DFT results

Crystal	Functional	Remark	ΔE_rxn (species adsorbed separately) [eV]
the reaction cyclo[C(C(C)(CH3))CHCHC(CH2)CHCH]* + O* → cyclo[C(C(C)(CH2))CHCHC(CH2)CHCH]* + OH* on Ru(0001)	r2SCAN+rVV10//rev-vdW-DF2	not checked against measurements	0.82
decomposition step of surface-bound cyclic CCHCHCHCHCH to cyclic CCCHCHCHCH plus adsorbed H on Mo(321)	rev-vdW-DF2	not checked against measurements	-0.59